Simulation summary

At the DFT-PBEsol level, 1T-platinum(IV) selenide (P-3m1) (remark: doubtful) shows an electronic density of states near the Fermi level (within about 0.4 eV) of 0.261 states/eV per atom.